## monoclinic Sn$_{2}$TiS$_{3}$Se$_{3}$ (space group Cm)
rev-vdW-DF2 results
mean density of states in a window of roughly ±0.2 eV centred on E$_{F}$: 0.240 states/eV per atom

## B2 CuPd (space group Pm$\bar{3}$m)
DFT (PBE) results
remark: doubtful
mean density of states in a window of roughly ±0.2 eV centred on E$_{F}$: 0.676 states/eV per atom

## Mn2PCl (space group P3m1), no spin
PW91 results
mean density of states in a window of roughly ±0.2 eV centred on E$_{F}$: 0.973 states/eV per atom
mean magnitude of the group velocity on the Fermi surface: 1.853 10⁵ m/s

## CePd2Ga2 (space group P4/nmm), +1.5% biaxial strain in the (110) plane
DFT (PBEsol) results
remark: doubtful: the average over energy may be far from the value at the Fermi level itself, and can even change the other way
mean density of states in a window of roughly ±0.2 eV centred on E$_{F}$: 1.608 states/eV per atom